Simulation summary

Formula & Symmetry & Method & Result \\
\hline
RbYSeO3Cl2 & P-1 & HSE06 & theoretical smallest direct gap 6.03 eV; theoretical energy gap including spin-orbit interaction 5.93 eV \\
KTlUO4 & I4mm & r2SCAN & average Bader charge of K 0.87 e; average Bader charge of Tl 0.76 e; average Bader charge of U 2.96 e; average Bader charge of O -1.15 e \\
MnSi4P4 & P1 & r2SCAN & volume scaling exponent of the magnetic moment 1.49; K 112 GPa \\
Sn2Pd2Li & P-3m1 & r2SCAN & ħω_p (intraband, unscreened) 5.67 eV; minimum unscreened ħω_p over polarizations 5.34 eV; energy of the lowest plasmon mode 13.06 eV; solar absorptance of an opaque sample 43 %; VLT (10 nm film) 21 %; energy width ΔE of the hyperbolic window 0.00 eV \\